Relaxed structures from a DFT study of Ga on In's site at the In core of the 30° Shockley partial in InP (F-43m)

They can include metastable forms and reference structures, such as a clean host or a free molecule. Learned potentials proposed many of the starting structures, and made any amorphous part.

The defect in the dipole's cell (GaIn287P288, charge +3, net moment 1 μB), relaxed in r2SCAN:
576
Lattice="22.3452 -20.4671 0.9988 21.172 20.4671 -0.9253 0 0 16.707" pbc="T T T"
P 13.007 9.781 -0.399
P 27.516 9.784 -0.252
In 15.433 10.627 -0.28
In 29.918 10.626 -0.336
P 15.463 13.198 -0.266
P 17.897 6.388 -0.223
P 25.146 6.375 -0.183
In 20.314 7.227 -0.185
In 27.54 7.238 -0.24
P 20.286 9.783 -0.21
In 22.698 10.629 -0.203
P 22.7 13.185 -0.172
In 17.892 14.037 -0.187
In 25.106 14.036 -0.203
P 22.826 2.968 -0.089
In 17.973 3.836 -0.147
In 25.224 3.824 -0.101
P 17.959 16.602 -0.106
P 25.13 16.59 -0.125
In 20.39 17.468 -0.077
In 15.865 0.441 0.041
In 22.955 0.417 0.045
P 13.527 -0.481 0.142
In 20.708 -2.981 0.179
In 13.552 -3.035 0.293
In 27.986 -3.007 0.269
P 30.524 -7.244 0.407
P 32.968 -3.768 0.412
In 11.179 -6.566 0.48
In 32.943 -6.366 0.504
P 11.23 -4.053 0.492
P 8.745 -7.3 0.619
In 6.349 -3.011 0.732
In 35.405 -2.955 0.824
P 6.39 -0.449 0.865
In 4.057 0.465 0.979
P 42.929 -0.437 1.07
In 40.54 0.434 1.121
P 35.599 -0.382 1.189
P 4.406 2.999 1.235
In 6.861 3.826 1.301
P 6.921 6.383 1.421
In 35.919 3.939 1.524
P 35.975 6.468 1.548
P 9.974 -0.639 1.629
In 9.36 7.191 1.621
P 11.895 2.918 1.719
In 31.147 7.275 1.739
P 31.142 9.814 1.744
In 11.795 10.649 1.672
In 14.305 3.821 1.849
P 14.246 6.379 1.768
P 28.759 6.403 1.843
P 16.654 9.787 1.818
In 26.309 10.633 1.843
P 33.477 3.225 1.858
In 28.835 3.86 1.939
P 21.527 6.378 1.911
In 16.669 7.226 1.853
In 23.934 7.228 1.904
P 23.905 9.781 1.884
In 19.075 10.63 1.876
P 19.093 13.191 1.904
P 26.306 13.185 1.872
In 21.509 14.043 1.924
P 19.192 2.976 1.964
P 26.453 2.975 1.994
In 21.601 3.824 1.986
P 21.565 16.602 2.007
In 23.979 17.468 1.988
P 31.308 -0.45 2.122
P 24.184 -0.442 2.141
In 12.245 0.407 2.144
In 19.359 0.428 2.147
In 26.568 0.425 2.13
In 21.943 -16.614 2.229
P 16.958 -0.425 2.191
In 33.52 0.722 2.162
P 19.525 -17.479 2.269
P 22.006 -14.059 2.324
In 24.427 -13.211 2.336
In 21.998 -6.389 2.345
P 21.934 -3.835 2.273
In 17.107 -2.977 2.303
In 24.343 -2.994 2.289
In 17.217 -13.17 2.386
P 24.446 -10.652 2.371
P 17.205 -10.625 2.419
In 19.617 -9.783 2.372
In 26.867 -9.814 2.422
P 26.857 -7.25 2.395
P 19.587 -7.231 2.358
In 14.756 -6.398 2.445
P 14.714 -3.845 2.408
P 29.236 -3.843 2.384
In 31.653 -2.994 2.444
In 29.276 -6.413 2.475
In 9.964 -3.103 2.473
P 31.727 -10.697 2.569
In 12.376 -9.808 2.564
P 12.36 -7.266 2.606
P 34.164 -7.234 2.614
In 7.537 -6.441 2.712
In 36.596 -6.412 2.811
P 7.561 -3.891 2.771
In 7.82 0.425 2.798
P 36.655 -3.837 2.887
In 39.108 -3.016 2.988
P 2.962 -0.44 3.084
In 0.577 0.437 3.13
P 39.346 -0.459 3.195
In 36.989 0.429 3.249
P 8.134 2.924 3.374
P 37.114 2.987 3.539
In 10.594 3.716 3.747
P 10.585 6.301 3.732
In 34.749 7.256 3.654
Ga 32.34 4.016 3.828
P 32.345 6.372 3.8
In 13.002 7.2 3.839
P 13.007 9.778 3.779
In 29.926 10.66 3.834
In 27.547 7.251 3.934
P 27.525 9.799 3.923
In 15.431 10.626 3.896
P 15.458 13.196 3.909
P 15.532 2.97 3.975
P 30.16 3.054 3.988
In 17.956 3.818 4.035
P 17.889 6.376 3.955
P 25.153 6.382 3.992
In 20.306 7.224 3.992
P 20.286 9.783 3.968
In 22.699 10.635 3.975
P 22.714 13.195 4.005
In 17.886 14.033 3.994
In 25.124 14.054 3.973
P 22.827 2.971 4.083
In 25.22 3.831 4.064
P 17.946 16.596 4.08
P 25.188 16.614 4.051
In 20.372 17.46 4.105
P 20.595 -0.436 4.226
P 27.776 -0.429 4.245
In 15.667 0.425 4.241
In 22.985 0.422 4.223
In 30.132 0.479 4.206
P 23.126 -17.475 4.316
In 25.553 -16.615 4.329
In 18.346 -16.602 4.368
P 25.627 -14.059 4.428
In 20.812 -13.195 4.419
P 23.215 -7.235 4.44
In 18.378 -6.393 4.449
P 18.322 -3.84 4.384
P 25.579 -3.836 4.394
In 20.723 -2.988 4.357
In 27.993 -2.987 4.445
P 13.227 -0.435 4.369
P 18.398 -14.049 4.458
In 28.055 -13.219 4.5
P 28.089 -10.654 4.521
P 20.819 -10.639 4.457
In 15.995 -9.802 4.519
In 23.235 -9.794 4.456
P 15.974 -7.252 4.515
In 25.633 -6.398 4.472
In 13.479 -2.984 4.474
P 13.591 -10.673 4.615
In 30.516 -9.818 4.637
P 30.529 -7.238 4.58
P 32.981 -3.758 4.572
In 11.116 -6.353 4.666
In 32.947 -6.357 4.675
P 11.06 -3.766 4.684
P 8.737 -7.26 4.794
In 6.435 -3.004 4.901
In 35.437 -3 4.977
P 6.727 -0.444 4.991
In 4.282 0.424 5.125
P 35.775 -0.449 5.342
P 42.878 -0.446 5.263
In 40.506 0.439 5.317
In 33.55 0.715 5.31
P 4.44 2.978 5.402
In 6.883 3.809 5.459
In 35.947 3.94 5.617
P 6.931 6.372 5.584
P 33.505 3.209 5.731
P 35.985 6.469 5.723
In 9.364 7.192 5.79
In 11.795 10.651 5.847
P 11.844 2.884 5.927
In 31.148 7.276 5.883
P 31.141 9.815 5.901
In 14.277 3.79 6.038
In 28.836 3.861 6.043
P 14.232 6.356 5.95
P 28.76 6.405 6.017
In 16.657 7.214 6.03
P 16.649 9.779 5.994
In 26.307 10.629 6.019
P 19.197 2.977 6.137
P 26.454 2.976 6.148
P 21.528 6.378 6.086
In 23.934 7.227 6.077
P 23.903 9.78 6.061
In 19.071 10.625 6.053
P 19.093 13.187 6.08
P 26.299 13.179 6.054
In 21.51 14.043 6.098
In 23.983 17.477 6.148
In 21.604 3.825 6.158
P 21.569 16.603 6.178
P 16.977 -0.434 6.289
P 24.183 -0.439 6.334
P 31.472 -0.385 6.279
In 19.369 0.428 6.283
In 26.568 0.428 6.321
P 19.515 -17.475 6.446
In 21.934 -16.608 6.411
P 22.004 -14.054 6.501
In 24.422 -13.198 6.513
P 24.448 -10.641 6.547
P 19.588 -7.228 6.542
In 22 -6.388 6.525
P 14.714 -3.854 6.533
P 21.936 -3.833 6.458
In 17.106 -2.985 6.458
In 24.346 -2.992 6.468
In 17.223 -13.166 6.557
P 17.208 -10.622 6.602
In 19.62 -9.78 6.55
In 26.871 -9.803 6.6
P 26.867 -7.238 6.57
In 14.761 -6.406 6.6
In 29.289 -6.396 6.647
P 29.263 -3.822 6.552
In 31.678 -2.946 6.597
In 12.107 0.4 6.564
P 31.728 -10.696 6.742
In 12.376 -9.814 6.691
P 12.363 -7.272 6.692
P 34.162 -7.233 6.787
In 7.53 -6.454 6.904
In 9.928 -3.102 6.913
In 36.597 -6.423 6.993
P 7.53 -3.909 6.993
P 36.654 -3.849 7.072
In 39.1 -3.01 7.172
P 2.988 -0.428 7.181
In 7.679 0.441 7.224
In 0.595 0.437 7.261
P 39.309 -0.448 7.397
In 36.956 0.483 7.448
P 8.089 2.96 7.577
P 9.932 -0.63 7.738
P 37.081 3.022 7.696
In 34.777 7.318 7.82
In 10.562 3.736 7.943
In 32.347 3.95 7.912
P 10.575 6.316 7.91
P 32.371 6.478 7.966
In 12.997 7.205 8.016
P 13.007 9.781 7.954
In 29.918 10.627 8.006
P 15.56 2.975 8.148
P 17.896 6.39 8.131
In 27.541 7.237 8.11
P 20.285 9.784 8.145
P 27.516 9.783 8.099
In 15.433 10.625 8.075
P 15.462 13.196 8.09
P 30.013 3.011 8.162
In 17.971 3.837 8.207
In 25.224 3.827 8.228
P 25.146 6.377 8.169
In 20.313 7.228 8.168
In 22.697 10.63 8.152
P 22.699 13.186 8.183
In 17.891 14.037 8.17
In 25.105 14.036 8.151
P 25.129 16.59 8.23
In 30.181 0.477 8.329
P 22.826 2.97 8.256
P 17.956 16.603 8.255
In 20.388 17.469 8.281
P 20.553 -0.427 8.407
P 27.822 -0.446 8.408
In 15.863 0.442 8.395
In 22.955 0.419 8.402
P 23.133 -17.476 8.486
In 18.335 -16.599 8.541
In 25.562 -16.617 8.49
In 20.709 -2.979 8.532
P 13.526 -0.481 8.495
P 25.63 -14.06 8.594
P 18.396 -14.048 8.634
In 20.812 -13.196 8.597
P 20.821 -10.641 8.633
In 23.237 -9.795 8.635
P 23.22 -7.238 8.616
In 18.371 -6.379 8.627
In 25.637 -6.4 8.647
P 18.303 -3.825 8.562
P 25.585 -3.84 8.569
In 13.552 -3.034 8.645
In 28 -3.002 8.614
In 28.061 -13.231 8.667
P 28.089 -10.663 8.694
In 15.995 -9.776 8.695
P 15.962 -7.226 8.695
P 32.967 -3.764 8.743
P 13.581 -10.607 8.79
In 30.515 -9.823 8.812
P 30.525 -7.241 8.755
In 11.179 -6.565 8.832
In 32.943 -6.364 8.849
P 11.229 -4.052 8.844
P 8.745 -7.3 8.968
In 6.349 -3.011 9.087
In 35.417 -3.025 9.154
P 6.388 -0.448 9.221
In 4.056 0.465 9.337
P 42.922 -0.436 9.435
P 35.709 -0.453 9.501
In 40.533 0.435 9.491
P 4.403 2.999 9.591
In 6.859 3.826 9.656
In 35.982 3.947 9.818
P 6.92 6.383 9.774
P 35.982 6.473 9.89
P 9.975 -0.64 9.982
In 33.552 0.676 9.955
P 33.562 3.159 10.03
In 9.359 7.191 9.974
In 11.793 10.648 10.024
P 11.895 2.918 10.073
P 14.246 6.379 10.122
In 31.15 7.287 10.071
P 31.141 9.825 10.088
In 14.306 3.821 10.203
In 28.795 3.861 10.247
P 28.765 6.404 10.195
In 16.669 7.227 10.208
P 16.653 9.789 10.175
P 23.906 9.781 10.237
In 19.074 10.63 10.232
In 26.311 10.632 10.195
P 26.308 13.184 10.225
P 19.193 2.978 10.315
P 26.427 2.968 10.331
In 21.602 3.825 10.334
P 21.527 6.378 10.264
In 23.933 7.227 10.256
P 19.091 13.192 10.26
In 21.508 14.043 10.28
In 23.978 17.468 10.343
P 21.563 16.603 10.365
P 16.957 -0.424 10.544
P 24.197 -0.442 10.492
P 31.395 -0.437 10.485
In 12.245 0.407 10.497
In 19.357 0.43 10.5
In 26.587 0.42 10.476
P 19.511 -17.476 10.618
In 21.935 -16.614 10.583
P 21.937 -3.833 10.625
In 24.347 -2.995 10.64
P 22.004 -14.058 10.678
In 17.225 -13.165 10.733
In 24.426 -13.21 10.689
P 24.447 -10.65 10.724
In 19.621 -9.78 10.723
P 19.59 -7.229 10.71
P 26.862 -7.247 10.747
In 22.001 -6.388 10.697
P 29.251 -3.837 10.733
In 17.108 -2.976 10.655
P 17.209 -10.622 10.771
In 26.869 -9.812 10.774
In 14.757 -6.396 10.797
In 29.283 -6.411 10.826
P 14.714 -3.843 10.761
In 9.964 -3.104 10.826
In 31.676 -3.005 10.792
P 31.725 -10.697 10.921
In 12.379 -9.805 10.913
P 12.361 -7.263 10.958
P 34.16 -7.235 10.964
In 7.538 -6.443 11.063
P 7.562 -3.893 11.123
In 36.595 -6.423 11.171
In 7.822 0.425 11.152
P 36.647 -3.846 11.251
In 39.096 -3.014 11.345
P 2.957 -0.439 11.442
In 0.571 0.437 11.491
P 39.293 -0.448 11.559
In 36.945 0.486 11.618
P 8.135 2.924 11.728
P 37.098 3.024 11.896
In 34.787 7.287 12.003
In 10.595 3.716 12.1
P 10.585 6.302 12.085
P 13.006 9.779 12.132
In 32.328 3.952 12.164
P 32.371 6.473 12.151
In 13.002 7.202 12.193
In 29.928 10.659 12.186
P 15.534 2.97 12.329
P 29.998 3.002 12.348
P 17.89 6.376 12.309
P 25.153 6.382 12.344
In 20.307 7.223 12.346
In 27.547 7.25 12.286
P 20.288 9.782 12.321
P 27.527 9.798 12.276
In 15.43 10.629 12.254
In 22.701 10.634 12.328
P 15.454 13.201 12.272
In 17.883 14.036 12.348
In 25.126 14.052 12.326
P 22.822 2.97 12.434
In 17.96 3.818 12.389
In 25.213 3.831 12.413
P 22.716 13.193 12.358
P 17.938 16.602 12.435
P 25.19 16.613 12.403
In 30.138 0.469 12.547
In 20.367 17.462 12.46
P 27.789 -0.457 12.591
P 20.596 -0.435 12.575
In 15.667 0.426 12.595
In 22.987 0.421 12.569
P 23.117 -17.474 12.672
In 18.35 -16.596 12.726
In 25.547 -16.616 12.684
P 18.324 -3.836 12.736
P 25.575 -3.845 12.747
In 20.725 -2.986 12.708
P 13.227 -0.434 12.723
P 25.624 -14.06 12.782
P 18.394 -14.045 12.813
In 20.811 -13.194 12.773
P 20.817 -10.639 12.811
In 23.234 -9.797 12.809
P 23.213 -7.239 12.793
In 18.383 -6.388 12.802
In 25.631 -6.406 12.824
In 13.48 -2.983 12.827
In 27.991 -3.012 12.796
In 28.052 -13.221 12.854
P 28.086 -10.657 12.874
In 16.009 -9.787 12.871
P 15.979 -7.241 12.868
P 30.524 -7.243 12.935
P 32.969 -3.773 12.936
P 13.605 -10.648 12.967
In 30.514 -9.822 12.99
In 11.117 -6.353 13.02
In 32.944 -6.373 13.031
P 11.061 -3.766 13.038
P 8.739 -7.26 13.146
In 6.437 -3.006 13.254
In 35.418 -3.015 13.339
P 6.729 -0.445 13.344
In 4.285 0.424 13.478
P 42.854 -0.442 13.618
P 35.691 -0.439 13.684
In 40.475 0.441 13.677
P 4.441 2.978 13.754
In 6.883 3.809 13.812
P 6.931 6.372 13.937
In 35.98 3.943 14.021
P 35.98 6.471 14.085
In 9.364 7.192 14.143
In 33.539 0.679 14.228
In 11.795 10.65 14.202
P 11.845 2.884 14.28
P 33.559 3.163 14.272
P 14.233 6.356 14.304
In 31.145 7.29 14.253
P 16.65 9.778 14.348
P 31.139 9.827 14.261
In 14.278 3.791 14.391
In 28.787 3.863 14.438
P 21.529 6.377 14.44
P 28.76 6.405 14.371
In 16.658 7.214 14.384
In 23.935 7.225 14.432
P 23.905 9.778 14.414
In 19.072 10.624 14.405
In 26.309 10.627 14.372
P 19.094 13.187 14.431
P 26.301 13.177 14.407
In 21.511 14.042 14.45
P 19.2 2.977 14.491
P 26.419 2.967 14.511
In 21.608 3.824 14.515
P 21.571 16.602 14.528
In 23.985 17.476 14.499
P 16.977 -0.434 14.641
In 19.371 0.428 14.635
P 24.179 -0.445 14.679
P 31.375 -0.447 14.668
In 26.564 0.418 14.663
P 19.499 -17.474 14.812
In 21.924 -16.61 14.768
P 21.933 -3.836 14.811
In 17.107 -2.984 14.811
In 24.342 -2.998 14.821
P 21.998 -14.056 14.856
In 17.223 -13.166 14.917
In 24.417 -13.202 14.868
P 24.443 -10.645 14.902
In 19.62 -9.782 14.905
P 19.586 -7.23 14.895
P 26.859 -7.247 14.926
In 21.998 -6.391 14.878
P 14.715 -3.853 14.887
P 29.245 -3.841 14.914
In 12.108 0.4 14.918
P 17.207 -10.622 14.957
In 12.379 -9.812 15.047
In 26.866 -9.811 14.955
P 12.364 -7.271 15.046
In 14.763 -6.404 14.954
In 29.281 -6.414 15.006
In 31.669 -3.012 14.981
P 31.727 -10.696 15.096
P 34.16 -7.233 15.146
In 7.533 -6.458 15.259
P 7.532 -3.912 15.346
In 9.93 -3.103 15.267
In 36.59 -6.407 15.355
P 36.633 -3.828 15.445
In 39.086 -3.008 15.528
P 2.988 -0.428 15.529
In 0.595 0.437 15.607
In 7.681 0.441 15.577
P 39.262 -0.442 15.755
In 36.903 0.486 15.845
P 8.09 2.96 15.929
P 9.934 -0.631 16.092
P 37.072 3.025 16.108
In 34.772 7.316 16.189
In 10.562 3.736 16.296
P 10.576 6.316 16.264
P 32.364 6.482 16.332
In 32.328 3.956 16.408
In 12.998 7.205 16.369
P 15.561 2.974 16.502
P 29.995 3.005 16.526
In 30.131 0.473 16.723
P 23.134 -17.476 16.836
In 25.563 -16.618 16.841
P 27.779 -0.454 16.763
P 20.552 -0.429 16.759
In 18.328 -16.599 16.919
P 25.63 -14.061 16.947
P 18.302 -3.827 16.916
P 25.573 -3.846 16.924
P 18.392 -14.049 16.994
In 20.808 -13.197 16.954
In 28.061 -13.232 17.021
P 28.089 -10.665 17.049
P 20.818 -10.643 16.989
In 23.234 -9.799 16.99
P 15.961 -7.227 17.05
P 23.214 -7.242 16.971
In 18.37 -6.381 16.981
In 25.63 -6.406 17.003
P 13.579 -10.609 17.147
In 15.994 -9.777 17.051
In 30.515 -9.825 17.167
